First-principles data

- H/Si(100)-(2×1) at one H per dimer atom, reaction Si-H* + SiH3Cl → Si-SiH2Cl* + H2, 1.18 nm² supercell: HSE06-D3(BJ)//r²SCAN+rVV10 (remark: r2SCAN+rVV10 missed its lab check on barriers) activation energy from the adsorbed state 2.03 eV, ΔETS (vs. separated reactants) 1.64 eV